| formula | symmetry | theory | remark | formation energy referenced to the P4/mmm phases of SrMg$_2$Ag and SrIn$_2$Ag [meV per atom] |
|---|---|---|---|---|
| Sr$_2$MgIn$_3$Ag$_2$ | I4mm, no. 107 | DFT-PBE | doubtful: it includes the strain energy of another functional's geometry | -8.617 |
| SrMgInAg | I4/mmm, no. 139 | AM05 | doubtful: it includes the strain energy of another functional's geometry | -28.85 |